formula, symmetry, case, functional, electronic DOS in a window of about ±0.4 eV centered on the Fermi energy [states/eV per atom]
Hf4NbC5, "C2/m, monoclinic", "Ti_Hf (site 1 of 2), 1 in every 12 substituted", OFR2, 0.213